BaY2O4 (barium yttrium oxide) in Fd-3m, No. 227 / HSE / calculated widest gap near the Fermi level 4.840 eV / calculated gap between filled and empty levels 4.840 eV
MgCd2ZnSe4 (magnesium cadmium zinc selenide) in P3m1, No. 156 / HSE / calculated widest gap near the Fermi level 1.946 eV / calculated gap between filled and empty levels 1.946 eV
MgHgZn4Te6 (magnesium mercury zinc telluride) in Cm, No. 8, zinc-site aluminum (site 1 of 4), 12.5% Al-doped / DFT-LDA / calculated widest gap near the Fermi level 0.505 eV / calculated gap between filled and empty levels 0.000 eV
NaCl-type MgSe, magnesium-site iridium, substitution level 1/16 / TPSS (remark: doubtful: the run may have ended in a false, metastable or unconverged electronic or spin state) / calculated widest gap near the Fermi level 1.495 eV; vs experimental value: undoped MgSe (zincblende, F-43m): band gap 4.0 eV
LaTaO4 in Cmc21, C substituting for O (site 1 of 4), 12.5% C / r²SCAN (remark: doubtful) / calculated widest gap near the Fermi level 0.759 eV
Ca2LaNbO6 (calcium lanthanum niobium oxide) in Pc, No. 7 / r2SCANh / calculated widest gap near the Fermi level 4.899 eV / calculated gap between filled and empty levels 4.899 eV
Cd2 Pb6 Se1 Te7 in Pm, No. 6, neutral vacant cadmium site (next to 6 Te), 32-atom supercell / r²SCAN / calculated widest gap near the Fermi level 0.785 eV / calculated gap between filled and empty levels 0.000 eV
cubic BaSnO3 in Pm-3m, S substituting for O, 8.33% S / DD-r2SCANH / calculated widest gap near the Fermi level 2.682 eV / calculated gap between filled and empty levels 2.682 eV; vs experimental value: undoped BaSnO3 (perovskite, Pm-3m): band gap 3.1 eV
Sr11LuO24 in Amm2 / HSE (remark: doubtful) / calculated widest gap near the Fermi level 2.978 eV
FrTl3I4 (francium thallium iodide) in Cmmm, No. 65, neutral antisite thallium on the iodine sublattice (next to 1 Fr and 5 Tl), 32-atom supercell / r²SCAN / calculated widest gap near the Fermi level 1.542 eV / calculated gap between filled and empty levels 0.446 eV
MgCd3Zn2O6 (magnesium cadmium zinc oxide) in Pm, No. 6, neutral vacant cadmium site (site 3 of 3), 24-atom supercell / HSE (remark: doubtful) / calculated widest gap near the Fermi level 1.128 eV
Cd3SSe2 in Cc / DD-PBE0 / calculated widest gap near the Fermi level 1.705 eV / calculated gap between filled and empty levels 1.705 eV